Simulation summary

ordered Cd0.5Zn0.5SnSb2 (Pc, no. 7) by r²SCAN+rVV10 => enthalpy of formation -0.06 eV/atom
Ru3Pt3Ga (P4mm, no. 99) by r²SCAN => cell volume per atom 14.4 A^3/atom
Cu3AlP2 (Pmm2, no. 25) by r²SCAN+rVV10 => cell volume per atom 15.3 A^3/atom
Zn2PdIrS5 (Pm, no. 6) by r²SCAN+rVV10 => crystallographic density D_x 5.94 g/cm3, energy relative to competing phases 87 meV per atom, cohesion energy 4.05 eV/atom, density of states at the Fermi energy 0.14 per eV per atom